r2SCAN run on rhombohedral TaNaO3 (R3m, #160) finished: electronic permittivity = 4.54, lowest optical vibration = 53 cm⁻¹, highest vibration at Γ, with the longitudinal shift = 876 cm⁻¹, frequency of Na in step with its own copies = 124 cm⁻¹
r2SCAN run on triclinic RbSO4F (P-1, #2) finished: electronic permittivity = 2.35
r2SCAN run on tetragonal AlCuTe2 (I-42d, #122) finished: electronic permittivity = 8.59
r2SCAN run on ScTe2O5Cl (P-1) finished: electronic permittivity = 4.15
r2SCAN run on HgTe (P3221) finished: electronic permittivity = 13.71 [expt.: HgTe (zincblende, F-43m): electronic permittivity 15.2 (77 K)]
r2SCAN run on AuGeSb2Se5 (P2/m) finished: electronic permittivity = 23.75
r2SCAN run on AlSiCN (P3m1) finished: electronic permittivity = 5.35
r2SCAN run on orthorhombic BeKF3 (Pnma, #62) finished: electronic permittivity = 1.84